At the DFT-PBEsol level, a (101̄0) surface slab of Ta₂C (about 8 Å thick) shows an average DOS within approximately ±0.2 eV of the Fermi level of 0.822 states/eV per atom.

At the DFT-PBE level, the (001) surface of Sn4Ge3 in C2/m (6.2 Å film) shows an average DOS within approximately ±0.2 eV of the Fermi level of 0.351 states/eV per atom.